Calculations on ordered Pd$_3$AuMg$_{1.5}$Cd$_{0.5}$ (I4mm) with PBEsol (remark: without LO-TO splitting) yield an ω$_{max}$(Γ) of 285 cm⁻¹. Calculations on Y$_4$MgSe$_7$ (Cm) (+1% uniaxial strain along [010]) with r2SCAN (remark: doubtful: this method may have relaxed the cell to another structure than the given one; without LO-TO splitting) yield an ω$_{max}$(Γ) of 248 cm⁻¹. Calculations on ZnCuRhY (F$\bar{4}$3m) with SevenNet-0 (machine-learned potential) (remark: without LO-TO splitting) yield an ω$_{max}$(Γ) of 173 cm⁻¹. Calculations on SnSe$_2$ (I4/mcm) with r2SCAN (remark: without LO-TO splitting) yield an ω$_{max}$(Γ) of 262 cm⁻¹.